Calculated properties

| Formula | Space group | Method | Result | observed |
|---|---|---|---|---|
| CrNiF<sub>6</sub> | R-3 | r²SCAN+rVV10 | volumetric mass density 4.23 g/cm³; decomposition energy ΔE<sub>d</sub> (compound minus competing phases) -44 meV/atom; cohesive energy of the solid 4.35 eV per atom | - |
| Cu2SiS3 | Imm2 | r²SCAN | volumetric mass density 3.99 g/cm³; decomposition energy ΔE<sub>d</sub> (compound minus competing phases) 17 meV/atom; cohesive energy of the solid 4.09 eV per atom | Cu2SiS3 (tetragonal): density = 3.63 g/cm³ (300 K, low-temperature allotrope) |
| NiSn2O5 | Pmn21 | r²SCAN+U+rVV10 | volumetric mass density 6.83 g/cm³; decomposition energy ΔE<sub>d</sub> (compound minus competing phases) 63 meV/atom | - |
| Sr3BiO5 | Cc | r²SCAN | volumetric mass density 5.95 g/cm³; decomposition energy ΔE<sub>d</sub> (compound minus competing phases) 28 meV/atom; cohesive energy of the solid 4.85 eV per atom | - |